We ran GGA-PBEsol on Ba3Au4Sn4 in Immm, #71 and found that its energy of formation is -0.66 eV per atom.

When Na3HfNbSi3O12 in Cc, #9 is calculated with HSE06 hybrid DFT, the static permittivity is 12.3.